{"compound": "amorphous SiO2 surface model (OH coverage = 4.1 nm⁻²)", "system": "band of the Si-O stretch of O bonded to C and Si (mixed with the C-C stretch of CH3 bonded to C; one mode per cell) at the reacting site after the step O-H* + SiMe3(OEt) → O-SiMe2(OEt)* + CH4, cell area 1.5 nm²", "method": "r2SCAN+rVV10", "remark": "such values missed their lab check in r2SCAN+rVV10; one small patch, and a learned potential made the glass; the product may have lower forms", "harmonic frequency [cm^-1]": 947}